{"compound": "ordered Mg₀.₅Zn₀.₅Se", "space_group": "No. 115", "system": "selenium-site germanium (Ge(Se)), atomically ordered alloy", "method": "DD-RSH-CAM", "remark": "this charge state isn't settled", "d_min(Ge–Zn), q = 0 [Å]": 2.45, "germanium displacement from the lattice site in the 0 charge state [Å]": 0.20, "d_min(Ge–Zn), q = -1 [Å]": 2.39, "germanium displacement from the lattice site in the -1 charge state [Å]": 0.13, "d_min(Ge–Zn), q = -2 [Å]": 2.35, "germanium displacement from the lattice site in the -2 charge state [Å]": 0.11}